DFT results

harmonic transition-state theory on optB88-vdW//rev-vdW-DF2 run on the reaction CH2CHC(O)CHC* → CHCHC(O)CHC* + H* on Ru(0001) (remark: the same calculation in rev-vdW-DF2 missed its lab check on barriers) finished: log10 k_fwd (s⁻¹) at 200 °C = 8.6, log10 k_fwd (s⁻¹) at 300 °C = 9.4, log10 k_fwd (s⁻¹) at 400 °C = 9.9, common logarithm of the rate constant of the back reaction in s⁻¹ per site, at 300 °C and unit coverages = 7.5